Calculated properties

rev-vdW-DF2 gives the band of the Si-O stretch of OH bonded to Si (the lower in wavenumber of 2 such; 5 modes per cell) on α-quartz SiO2(10-10) with 7.6 vicinal SiOH/nm² (1.3 nm² per periodic cell) an average interatomic distance in the bonds that stretch of 1.647 Å. DFT-PBEsol gives the band of the O-H stretch of hydrogen-bonded OH bonded to Si (2 modes per cell) at the reacting site after the step O-H* + MoO2Cl2 → O-MoO2Cl* + HCl on (111) face of silicon with one OH grafted onto each outermost silicon atom (1.2 nm² per periodic cell) (remark: an idealized termination; the product may have lower forms) an average interatomic distance in the bonds that stretch of 0.988 Å.